First-principles data

crystal; space group; system; theory; remark; ¹⁷O CQ [MHz]; Voronoi spin population of the atom [electrons]
monoclinic HfO2; P21/c; Fe on Hf's site, charge 0, spin 2, about C1 symmetry, nucleus: O with 1 Fe at 1.89 Å and 2 Hf at 2.08 to 2.09 Å, 1.89 Å from the atom with the most spin; r²SCAN on HSE06 geometries; the ground state is unsure; -5.40; 0.013